Calculated properties

G0W0@HSE06 with spin-orbit coupling run on ordered Sr₀.₅Ca₀.₅AuAs (space group Pmma) finished: signed inversion gap at the G0W0 level (negative when bands are inverted) = -0.65 eV, classification margin from one-shot GW = 0.65 eV, lasting inversion energy E_inv at the G_0W_0 level = -0.65 eV
HSE run on CaRhF6 (space group R-3) finished: calculated energy gap = 2.2 eV
r2SCAN+U run on Fe₂O₃ (space group C2/m) finished: bulk modulus B = 156 GPa; vs experiment: Fe2O3 (R-3c): bulk modulus = 206.6 GPa (adiabatic)
r²SCAN run on Fe₃AlC (space group R-3m) finished: elastic shear modulus = 83 GPa, tensile modulus = 213 GPa
GW (G0W0@HSE06) run on ordered Cs₀.₅Li₀.₅Ge (space group Fd-3m), start: HSE06 finished: calculated energy gap = 1.5 eV
r2SCAN+rVV10 run on 1T-ZrSe₂ finished: mean atomic volume = 26 A^3/atom
r2SCAN+U run on Mg₃V₅O₈ (space group P4₂/mmc) finished: maximum on-site magnetic moment = 2.20 μ_B, saturation magnetisation μ_0M_s = 0.00 T, FM stabilisation energy against the most favourable competing order = -245 meV per magnetic atom
r²SCAN run on V₅FeNi₂ (space group P-4m2) finished: mean atomic volume = 12 A^3/atom
r2SCAN+U run on Na9Tl3NiCo7W6O32 (space group P1) finished: mean atomic volume = 14 A^3/atom
r²SCAN run on CaMo3N5 (space group Pma2), no spin finished: mean atomic volume = 12 A^3/atom
r²SCAN run on Y₃HfN₄ (space group Cmmm) finished: calculated energy gap = 0.0 eV
r²SCAN run on FeGa (space group P63/mmc) finished: calculated density = 7.91 g/cm^3, signed distance to the hull of all other phases (positive above) = 59 meV/atom, atomization energy per atom = 3.81 eV per atom, electronic DOS g(EF) = 0.29 per eV per atom